At the AM05 level, SrPtO3 in P6322 shows a mean electronic dielectric constant ε∞ of 4.553, a directionally averaged long-wavelength refractive index of 2.134 and an extraordinary minus ordinary refractive index of 0.596.

According to r²SCAN+D3(BJ)-ATM, BiKSe2 in R3m, No. 160 (at p = 3 GPa) has a mean electronic dielectric constant ε∞ of 8.204 and a directionally averaged long-wavelength refractive index of 2.864.

At the GGA-PBEsol level, ZnN6 in C2, No. 5 shows a mean electronic dielectric constant ε∞ of 3.070 and a directionally averaged long-wavelength refractive index of 1.752.

At the GGA-PBEsol level, CdSrBa2S4 in Cmmm, No. 65 (remark: doubtful) shows a mean electronic dielectric constant ε∞ of 5.884 and a directionally averaged long-wavelength refractive index of 2.426.